Computed values

Formula; Space group; Theory; Remark; Alloy formation enthalpy from the P4/nmm parent compounds FeS and CoS [meV atom⁻¹]
iron cobalt sulfide Fe3CoS4; No. 121; PBEsol+SOC; doubtful: it includes the strain energy of another functional's geometry; -37.12